| Formula | Symmetry | System | Functional | Remark | Result |
|---|---|---|---|---|---|
| titanium disilicide | Cmcm | interstitial argon (Ar_i) diffusion, Ar replacing and ejecting Si, along [001], the fastest direction, Ar pressure 1 bar, assuming the solution stays dilute and no compound forms | r2SCAN + harmonic transition-state theory | not checked against measurements; the lowest interstitial has a host atom off its site, which may take a high barrier to reach; the small cell strains the interstitial, raising its energy; the small cell strains the saddle, raising its energy; the barrier within one plane is at rougher settings; one saddle of the network is mostly a move of host atoms, with an assumed prefactor; one hop wasn't confirmed by a DFT saddle, so a barrier may be higher; a lower path may have been missed; reaching this path from the most stable site may cost more | log10 permeability in atoms/(m·s) at 100 °C -143.4; log10 permeability in atoms/(m·s) at 400 °C -72.9; log10 permeability in atoms/(m·s) at 800 °C -40.2 |
| reaction AlH3(N(CH3)3)* → AlH2(N(CH3)3)* + H* on Al-terminated Al3Ti(110) precovered with 17.9 Ti per nm² | - | surface cell area 1.4 nm² | harmonic transition-state theory on RPBE//rev-vdW-DF2 | the program warned about an electronic state; an adsorbed state may be short-lived; it may split as it lands; the surface itself rearranges; may be too fast, as any rise to the separated fragments isn't counted | base-10 logarithm of the forward reaction rate constant in s⁻¹ at 200 °C 13.0; base-10 logarithm of the forward reaction rate constant in s⁻¹ at 300 °C 13.1; base-10 logarithm of the forward reaction rate constant in s⁻¹ at 400 °C 13.1 |
| rhenium | P6_3/mmc | vanadium diffusion via vacancies, replacing rhenium, with a rhenium-site vacancy as its partner | optB86b-vdW on r2SCAN geometries | not checked against measurements | Em (3D) 1.53 eV; maximum saddle-point energy of the dopant-moving jumps, with the lowest dopant–vacancy pair as zero 0.71 eV; solute–vacancy binding energy (positive = attractive) 0.12 eV |
| ditungsten carbide | P-31m | interstitial zinc (Zn_i) | r2SCAN | not checked against measurements | E_sol(Zn) vs. bulk Zn 4.24 eV |
| sapphire (alumina) | - | yttrium–silicon complex (YAl–SiAl), charge 0, spin 1/2, about C3 symmetry, nucleus: Si with 3 O at 1.71 Å, part of the defect and with the most spin | PBEsol on HSE06 geometries | this charge is never the stable one | net unpaired spin inside the atomic Voronoi polyhedron 0.441 electrons |
| a-GaZnO (Ga:Zn = 1:1) | - | Zn atom (bonded to 4 O; 3.52 Å from the defect) at interstitial H (charge +1; as a hydroxyl; nearest metals Zn at 2.5 Å, Ga at 2.5 Å, Ga at 2.5 Å, Ga at 2.6 Å and Zn at 2.8 Å) | r2SCAN | such values missed their lab check; a learned potential made the glass; includes a lasting rearrangement of the glass | ⁶⁷Zn quadrupolar coupling constant C_Q 19.0 MHz; asymmetry parameter η of the electric field gradient tensor 0.22 |
| w-Al0.67Sc0.33N(0001) capacitor (Mo(110) electrodes, shorted, V = 0) | - | 8 cation planes thick, ordered alloy with zigzag chains of the rarer cation, bcc Mo strained to fit the film, abrupt single-domain model, polarized from bottom to top, with one N moved from the film's outermost layer into the electrode at the top interface, one per 83 Å², neutral cell, planes counted from the interface that the polarization points away from | r2SCAN+rVV10 | not checked against measurements | local density of states at the Fermi energy in cation plane 1 0.043 per eV per cation; local density of states at the Fermi energy in cation plane 2 0.0048 per eV per cation; local density of states at the Fermi energy in cation plane 3 0.00062 per eV per cation; local density of states at the Fermi energy in cation plane 4 0.00012 per eV per cation; local density of states at the Fermi energy in cation plane 5 0.00044 per eV per cation; local density of states at the Fermi energy in cation plane 6 0.0017 per eV per cation |
| a-GaZnO (Ga:Zn = 5:1) | - | O atom (bonded to 3 Ga; 2.58 Å from the defect) at an O vacancy (charge +2; the missing O was bonded to 3 Ga; nearest metals Ga at 1.9 Å, Ga at 2.2 Å, Ga at 2.3 Å, Ga at 3.0 Å and Ga at 3.5 Å) | LAK on r2SCAN geometries | such values missed their lab check; a learned potential made the glass | nuclear quadrupole coupling constant C_Q of ¹⁷O 4.43 MHz |
| the reaction SiH4* → SiH3* + H* on Si-terminated NbSi2(10-12) precovered with 16.9 Nb per nm² | - | 1.53 nm² cell | optB88-vdW//rev-vdW-DF2 | the same calculation in rev-vdW-DF2 missed its lab check on clean surfaces' barriers; the surface itself rearranges; the layer rearranges into a lower form than its reference; an adsorbed state may be short-lived; it may split as it lands; counts from the reactant's rearranged layer; the layer is metastable | energy barrier for the surface reaction from the adsorbed initial state 0.01 eV |
| rhombohedral Bi2Se3 | R-3m | C on Se's site, on the 6c site with 3 Bi neighbours at a mean 2.85 Å, with the pure elements as reservoirs | r2SCAN+rVV10 with HSE06 band edges | not checked against measurements | formation energy for EF in the middle of the band gap 5.26 eV; preferred defect charge q with the electron chemical potential at mid-gap -1 e |
| perovskite GdScO3 | - | (110) film at 0% biaxial strain, space group P-1, pseudocubic axes a ≤ b | PBEsol | the same calculation in r2SCAN+rVV10 missed its lab check; r2SCAN+rVV10 missed a lab check of how strain shifts anatase's soft mode | frequency of the a-polarised soft phonon 164 cm-1; soft-mode frequency ωs in the b direction 120 cm-1; ω_soft (E ∥ c) 164 cm-1; proportion of the ionic dielectric response along a arising from the soft phonon 0.26; fraction of the b-axis ionic permittivity due to the soft mode 0.60; Δε_soft/ε_ion along c 0.27 |
| bare Ge(100), with buckled dimers (p(2×2)) | - | O atom (bonded to C, and to Ge of the surface) of intact adsorbed CF3COOH, coverage 0.78 per nm² | HSE06 ΔSCF on r2SCAN+rVV10 geometries | not checked against measurements | ΔBE(O 1s) vs. O bonded to C in CF3COOH(g) -3.89 eV |
| fluorinated anatase TiO2(101), with 5.2 terminal F and 5.2 bridging F per nm² | - | recoil ejection of O from the surface, outward normal impulse on the oxygen atom, bound to the surface via 3 titanium neighbors and recessed 1.99 Å from the highest atom, 1.16 nm² simulation cell at 0 K | r2SCAN molecular dynamics | not checked against measurements; from the kinematics of one elastic head-on hit from behind, so not a sputtering threshold | minimum He ion energy needed to transfer the threshold recoil energy 17.7 eV; minimum Ne ion energy needed to transfer the threshold recoil energy 11.5 eV; minimum Ar ion energy needed to transfer the threshold recoil energy 13.9 eV; minimum Kr ion energy needed to transfer the threshold recoil energy 21.1 eV; minimum Xe ion energy needed to transfer the threshold recoil energy 29.3 eV; minimum electron kinetic energy needed to reach the recoil threshold 76.9 keV |
| Zn2SnO4 (P4122) with Ta on 12.5% of the Zn sites (3.1×10²¹ cm⁻³) | - | periodic array of neutral dopants, site beside 6 O, at the undoped r2SCAN lattice, site symmetry 1, no spin-orbit coupling | TASK on r2SCAN geometries | not checked against measurements | calculated host bandgap before doping 2.893 eV |
| unsupported (11-20) slab of corundum-type α-Ga2O3 (space group R-3c) containing 4 cation layers | - | orientation given in the axes of a 5.0 × 5.0 × 13.4 Å cell, both faces clean | one-shot HSE06 on r2SCAN+rVV10 orbitals and geometries | not checked against measurements; the k-mesh can miss a band edge | ionisation potential averaged over the two faces 8.29 eV; mean of the top- and bottom-surface EAs 4.71 eV |
| otherwise bare AlSb(110) | - | reaction CH3* + H* → CH4(g) (recombinative desorption) at two top atoms that face each other across a trough (Al-CH3 and Sb-H), 1.61 nm² surface cell | rev-vdW-DF2//r2SCAN+rVV10 | r2SCAN+rVV10 missed its lab check on barriers | ΔE‡ 0.99 eV; Eb,rev referenced to the adsorbed products 1.70 eV |
| extra Y atom in OSG (SiCOH) with a methyl group on every Si | - | mean over the most stable site of each cell | DD-PBE0 on r2SCAN geometries | not checked against measurements; the glass is a bond-switching model | double donor level (+2/+1) above Ev 3.57 eV; donor level (+1/0) above Ev 6.99 eV |
| zinc-blende gallium phosphide | - | substitutional erbium on the gallium site (ErGa), at the chemical-potential limit giving the lowest formation energy, Δμ(Er) = -2.61 eV, Δμ(Ga) = 0 eV (elemental references) | r2SCAN with HSE06 band edges | the defect may not keep this charge in a larger cell; the guest's 4f shell is frozen; not checked against measurements | defect formation energy ΔHD,q (q = +1, EF = EV) 2.53 eV |
| zinc-blende gallium arsenide | F-43m | vacancy–beryllium complex (VAs–BeGa), spin state with total moment 1 μB for defect charge -1 and 0 μB for defect charge -2 | HISS | one charge is never the lowest (negative U); the pair isn't bound at some charges; one vibration describes it poorly; such barriers missed their lab check, and real ones can be far lower | electron capture barrier Eb (classical, CCD, initial charge state q = -1) 0.07 eV; Marcus-theory energy barrier to electron capture, initial charge -1 0.02 eV |
| the reaction Mo(PF3)6* → Mo(PF3)5* + PF3* on Mo(110) precovered with 3.4 I per nm² | - | 1.75 nm² cell | r2SCAN+rVV10//rev-vdW-DF2 | the same calculation in rev-vdW-DF2 missed its lab check on clean surfaces' barriers; the barrier may be too high, as the path starts above the reactants' lowest state; only an estimate, as no saddle converged | transition-state level on the energy profile, with the gas-phase reactant as zero 1.14 eV |
| hexagonal gallium nitride | - | sulfur–boron complex (SN–BGa), charge +1, Cs symmetry, local vibrational mode: the 5th highest of 8, in a phonon gap | r2SCAN | - | mode kinetic energy fraction on N at 1.59 Å from the defect B atom (higher value of 2 such neighbors) 0.28; kinetic energy distribution (KED) fraction for the more weakly contributing of 2 N atoms located 1.59 Å from the defect B 0.26; KE(defect B)/KE(mode) 0.20; squared amplitude of the normalised mass-weighted eigenvector on one N atom at a distance of 1.60 Å from the defect B 0.07; squared amplitude of the normalised mass-weighted eigenvector on one S atom at a distance of 2.09 Å from the defect B 0.04; angle between the c axis and the displacement of the defect B atom 86 degrees |
| adsorbate-free Ru(0001) | - | N atom (bonded to 2 C and W) of intact adsorbed W(NtBu)2(NMe2)2, surface concentration Γ = 0.63 nm⁻² | RPBE ΔSCF on r2SCAN+rVV10 geometries | not checked against measurements; partly dissociated, with a bond stretched by over 18%; at best metastable, as a reacted form is lower | core-level N 1s binding-energy shift (relative to N bonded to 2 C and W in gaseous W(NtBu)2(NMe2)2, after adding the adsorbate-free surface's work function) -0.29 eV |
| titanium monosilicide | Pnma | substitutional rhodium on the titanium site (RhTi) | optB86b-vdW on r2SCAN geometries | not checked against measurements | dissolution energy of Rh with elemental bulk Rh and Ti as reference states 1.38 eV |
| Mg-substituted wurtzite ZnS (25% cation-site substitution) | - | relaxed lattice parameters and positions (zero stress), one Zn36Mg12S48 SQS, no configurational averaging | PBEsol | not checked against measurements | squared thickness-mode coupling factor k_t² 1.0 % |